Al1 In2 P1 Sb2 [#156]
functional: PBE
electronic DOS in a window of about ±0.4 eV centered on the Fermi energy: 0.073 states/eV per atom

NaTh3 [Pm-3m], neutral Na vacancy, 32-atom cell
functional: PBEsol
electronic DOS in a window of about ±0.4 eV centered on the Fermi energy: 1.471 states/eV per atom

Al4HfZrC5 [R3m]
functional: PBE
electronic DOS in a window of about ±0.4 eV centered on the Fermi energy: 0.156 states/eV per atom

Ni1 Si4 Ti3 [#6], Ge on the Si site (Ge_Si) (10-fold site), 25% Ge doping
functional: rev-vdW-DF2
electronic DOS in a window of about ±0.4 eV centered on the Fermi energy: 0.551 states/eV per atom

Pd [Fm-3m]
functional: WC
remark: doubtful
electronic DOS in a window of about ±0.4 eV centered on the Fermi energy: 1.626 states/eV per atom

rutile MoO2 [P42/mnm]
functional: LDA
electronic DOS in a window of about ±0.4 eV centered on the Fermi energy: 0.764 states/eV per atom
spin polarisation near the Fermi level: 22.52 %
largest single-site spin moment (m_max): 1.282 μ_B

Y4Ge3 [I-43d], As substituting for Ge, 8.33% As
functional: r²SCAN+rVV10
electronic DOS in a window of about ±0.4 eV centered on the Fermi energy: 0.528 states/eV per atom

Ag1 O1 [#131]
functional: PW91
remark: doubtful: the average over energy may be far from the value at the Fermi level itself, and can even change the other way
electronic DOS in a window of about ±0.4 eV centered on the Fermi energy: 0.486 states/eV per atom

Hf1 N3 Ti1 Zr1 [#156], F on the N site (F_N) (next to 3 Ti and 3 Zr), sublattice concentration 1/12
functional: PBE
electronic DOS in a window of about ±0.4 eV centered on the Fermi energy: 0.378 states/eV per atom

Mo1 Nb2 W2 [#8]
functional: LDA
electronic DOS in a window of about ±0.4 eV centered on the Fermi energy: 0.559 states/eV per atom

C1 Ge1 Si4 [#156], neutral native C interstitial (C_i), supercell of 24 atoms
functional: r²SCAN
electronic DOS in a window of about ±0.4 eV centered on the Fermi energy: 0.186 states/eV per atom

C14 ZrAl2 [#194]
functional: optB88-vdW
electronic DOS in a window of about ±0.4 eV centered on the Fermi energy: 0.380 states/eV per atom

Ge3 Ir4 Ni3 Pd1 Si5 [#6]
functional: PBEsol
electronic DOS in a window of about ±0.4 eV centered on the Fermi energy: 0.315 states/eV per atom
excess enthalpy over a mechanical mixture of Pm Ir4Ni4Ge3Si5 and Pm Ir4Pd4Ge3Si5: 5.356 meV/atom

antifluorite Be2B, neutral Be vacancy (V_Be), supercell of 48 atoms
functional: PBE
electronic DOS in a window of about ±0.4 eV centered on the Fermi energy: 0.255 states/eV per atom

Co7 Si6 Zr4 [#229], Hf on the Zr site (Hf_Zr), sublattice concentration 1/8
functional: r²SCAN
electronic DOS in a window of about ±0.4 eV centered on the Fermi energy: 0.509 states/eV per atom

C1 Ge1 Sn2 [#115], neutral C on the Ge site (C_Ge), supercell of 32 atoms
functional: PBE
electronic DOS in a window of about ±0.4 eV centered on the Fermi energy: 0.195 states/eV per atom

RhCo4 [Immm]
functional: PBEsol
electronic DOS in a window of about ±0.4 eV centered on the Fermi energy: 1.295 states/eV per atom
spin polarisation near the Fermi level: -36.95 %
largest single-site spin moment (m_max): 1.684 μ_B

Co2 Si2 V1 Zr1 [#31]
functional: r²SCAN
electronic DOS in a window of about ±0.4 eV centered on the Fermi energy: 0.733 states/eV per atom

Nb1 S1 Se3 Ta1 [#156], Bi on the Se site (Bi_Se) (site 2 of 6), sublattice concentration 1/18
functional: vdW-DF-C09
electronic DOS in a window of about ±0.4 eV centered on the Fermi energy: 0.634 states/eV per atom

Pt3 Sc2 Si2 [#55]
functional: r²SCAN
electronic DOS in a window of about ±0.4 eV centered on the Fermi energy: 0.203 states/eV per atom

Co2 Zr1 [#227]
functional: MS2
electronic DOS in a window of about ±0.4 eV centered on the Fermi energy: 1.188 states/eV per atom

Au1 Cu1 In1 Li1 [#216]
functional: PBE+D4
electronic DOS in a window of about ±0.4 eV centered on the Fermi energy: 0.272 states/eV per atom

L10 CuNi
functional: PBEsol
remark: doubtful
electronic DOS in a window of about ±0.4 eV centered on the Fermi energy: 1.128 states/eV per atom

C1 Hf5 N5 Ta1 [#156], P on the C site (P_C), sublattice concentration 1/4
functional: r²SCAN
remark: doubtful: the cells may differ in a second way, such as a distortion that only some of them made, so their differences needn't come from the stated change
electronic DOS in a window of about ±0.4 eV centered on the Fermi energy: 0.265 states/eV per atom

Mo1 Te4 Ti1 [#187]
functional: vdW-DF-C09
electronic DOS in a window of about ±0.4 eV centered on the Fermi energy: 0.400 states/eV per atom

Be3 Mn4 Os1 Ti8 [#221]
functional: r²SCAN
electronic DOS in a window of about ±0.4 eV centered on the Fermi energy: 0.645 states/eV per atom

Al4 Ba1 [#139], Si on the Al site (Si_Al) (4-fold site), 2.08% Si doping
functional: vdW-DF-cx
electronic DOS in a window of about ±0.4 eV centered on the Fermi energy: 0.279 states/eV per atom

ZrNb3C4 [R-3m]
functional: PBEsol
electronic DOS in a window of about ±0.4 eV centered on the Fermi energy: 0.333 states/eV per atom

Ag1 Co2 Ta1 [#123]
functional: PBEsol
electronic DOS in a window of about ±0.4 eV centered on the Fermi energy: 0.415 states/eV per atom

Co1 Ga5 Y1 [#123], neutral Y vacancy (V_Y), supercell of 28 atoms
functional: PBE
electronic DOS in a window of about ±0.4 eV centered on the Fermi energy: 0.396 states/eV per atom

Se4 Sn1 Ti1, 2D sheet
functional: r²SCAN
electronic DOS in a window of about ±0.4 eV centered on the Fermi energy: 0.211 states/eV per atom

B11 TiAg [#129]
functional: PBEsol
electronic DOS in a window of about ±0.4 eV centered on the Fermi energy: 0.558 states/eV per atom